Computed values

HSE06 gives the silicon-gallium pair (Si$_\text{Ge}$–Ga$_\text{Ge}$) in rutile GeO$_{2}$ (charge 0, spin 1/2, about Cs symmetry, nucleus: Ge with 6 O at 1.88 to 1.93 Å, 4.29 Å from the atom with the most spin) (remark: the isotropic part lacks core polarization) an isotropic ⁷³Ge hyperfine coupling a of 0.99 MHz and an axial ⁷³Ge hyperfine coupling b (A∥ = a + 2b) of 0.01 MHz.

PBEsol on HSE06 geometries gives the silicon-sulfur pair (Si$_\text{Ge}$–S$_\text{Ge}$) in alpha-Ge (at the measured lattice, charge +1, spin 1/2, about Cs symmetry, nucleus: Ge with 4 Ge at 2.44 to 2.45 Å, 6.09 Å from the atom with the most spin) (remark: the isotropic part lacks core polarization) an isotropic ⁷³Ge hyperfine coupling a of -10.0 MHz and an axial ⁷³Ge hyperfine coupling b (A∥ = a + 2b) of -0.94 MHz.

HSE06 gives the vacancy-tin pair (V$_\text{Si}$–Sn$_\text{Ge}$) in zincblende Si$_{0.5}$Ge$_{0.5}$ (an ordered alloy, charge +1, spin 1/2, about Cs symmetry, nucleus: Ge with 3 Si at 2.40 to 2.44 Å, 3.86 Å from the atom with the most spin, mean of 2 alike) (remark: sensitive to the k-mesh; rough, as it's sensitive to the k-mesh; the isotropic part lacks core polarization) an isotropic ⁷³Ge hyperfine coupling a of -22.6 MHz and an axial ⁷³Ge hyperfine coupling b (A∥ = a + 2b) of -4.03 MHz.

DD-PBE0 on HSE06 geometries gives the germanium-calcium pair (Ge$_\text{Ga}$–Ca$_\text{Ga}$) in β-Ga$_{2}$O$_{3}$ [C2/m] (charge +1, spin 1/2, on the Ga site with 4 O at a mean 1.84 Å and the Ga site with 6 O at a mean 2.00 Å, about C1 symmetry, nucleus: Ge with 4 O at 1.73 to 1.77 Å, part of the defect, 4.85 Å from the atom with the most spin) (remark: the isotropic part lacks core polarization) an isotropic ⁷³Ge hyperfine coupling a of 0.10 MHz and an axial ⁷³Ge hyperfine coupling b (A∥ = a + 2b) of -0.03 MHz.

r2SCAN on HSE06 geometries gives the oxygen-germanium pair (O$_\text{C}$–Ge$_\text{Si}$) in 4H-SiC (4H polytype, charge +1, spin 1/2, on the hexagonal site of C and the quasi-cubic site of Si, about Cs symmetry, nucleus: Ge with 3 C at 1.93 Å, part of the defect and with the most spin) (remark: the isotropic part lacks core polarization) an isotropic ⁷³Ge hyperfine coupling a of -208 MHz and an axial ⁷³Ge hyperfine coupling b (A∥ = a + 2b) of -27.0 MHz.

r2SCAN on HSE06 geometries gives Ge on Y's site next to Ge on Y's site in cubic Y2O3 [Ia-3] (charge -1, spin 1/2, on the Y site with 6 O at a mean 2.28 Å and the Y site with 6 O at a mean 2.28 Å, about C1 symmetry, nucleus: Ge with 3 O at 1.92 to 2.03 Å, part of the defect, 3.73 Å from the atom with the most spin) (remark: this charge is never the stable one; the isotropic part lacks core polarization) an isotropic ⁷³Ge hyperfine coupling a of -0.48 MHz and an axial ⁷³Ge hyperfine coupling b (A∥ = a + 2b) of -0.12 MHz.

HSE06 gives the magnesium-germanium pair (Mg$_\text{C}$–Ge$_\text{C}$) in cubic diamond (C) (charge -1, spin 1/2, about Cs symmetry, nucleus: Ge with 4 C at 1.86 to 2.01 Å and 1 Mg at 2.25 Å, part of the defect, 2.01 Å from the atom with the most spin) (remark: the isotropic part lacks core polarization) an isotropic ⁷³Ge hyperfine coupling a of -10.1 MHz and an axial ⁷³Ge hyperfine coupling b (A∥ = a + 2b) of -1.28 MHz.

r2SCAN on HSE06 geometries predicts that the hafnium-germanium pair (Hf$_\text{Si}$–Ge$_\text{Si}$) in alpha-quartz SiO$_{2}$ [P3$_{2}$21] (charge -1, spin 1/2, about C1 symmetry, nucleus: Ge with 4 O at 1.79 to 1.96 Å, part of the defect and with the most spin) (remark: a lower, rearranged state exists; the isotropic part lacks core polarization) has an isotropic ⁷³Ge hyperfine coupling a of -769 MHz and an axial ⁷³Ge hyperfine coupling b (A∥ = a + 2b) of -16.4 MHz.

HSE06 predicts that the hafnium-germanium pair (Hf$_\text{Zr}$–Ge$_\text{Zr}$) in m-ZrO$_{2}$ (charge +1, spin 1/2, about C1 symmetry, nucleus: Ge with 6 O at 1.85 to 2.15 Å, part of the defect, 2.88 Å from the atom with the most spin) (remark: the isotropic part lacks core polarization) has an isotropic ⁷³Ge hyperfine coupling a of -0.45 MHz and an axial ⁷³Ge hyperfine coupling b (A∥ = a + 2b) of -0.10 MHz.

DD-PBE0 on HSE06 geometries gives the magnesium-germanium pair (Mg$_\text{Si}$–Ge$_\text{Si}$) in β-Si$_{3}$N$_{4}$ [P6$_{3}$/m] (charge -1, spin 1/2, about Cs symmetry, nucleus: Ge with 4 N at 1.81 to 1.82 Å, part of the defect, 1.82 Å from the atom with the most spin) (remark: the isotropic part lacks core polarization) an isotropic ⁷³Ge hyperfine coupling a of 15.3 MHz and an axial ⁷³Ge hyperfine coupling b (A∥ = a + 2b) of 0.53 MHz.